DFT results

compound, space group, method, magnetization M [Bohr magnetons per atom]
CrTi2O6, P-31m, GGA-PBEsol, 0.22
CuCd2InS4, Pmn21, r²SCAN, 0.00
NiGe8As7Te20, Cm, r2SCAN+rVV10, 0.00
Ca3WO6, R-3, r2SCAN+U, 0.00